Simulation summary

crystal  symmetry  system  functional  remark  result
LaAu2Si2  I4/mmm  (001) surface, ending in half a plane of La over Si  r²SCAN  -  direction-averaged surface stress (tensile positive) 0.2 N/m
Sc2S3 (scandium(III) sulfide)  P-1  zinc at the scandium position, 2i site at (0.33, 0.33, 0), under the growth conditions most favorable for the defect  r²SCAN with HSE06 band edges  further charges may be stable  formation energy at the VBM for charge state +1 1.62 eV; formation energy at the VBM for charge state -1 2.10 eV
AgHfO(PO4)  C2/c  (1 0 0) facet, O termination above O and AgHfOP, from the bulk band edges  HSE  -  electron affinity (EA) 2.71 eV
ilmenite-type magnesium metagermanate  R-3  aluminum at the germanium position  r²SCAN with HSE06 band edges  further charges may be stable  0–0 transition energy for electron capture starting from charge state 0 4.25 eV; lattice relaxation energy for electron capture by the 0 charge state 1.39 eV; average phonon energy ⟨ħω⟩ for electron trapping at a defect of charge 0 64 meV; S (Huang–Rhys, lower bound) for e⁻ capture at q = 0 21.8; classical barrier for nonradiative electron capture in the 0 charge state 1.47 eV; emission peak energy for radiative electron capture in charge state 0 2.86 eV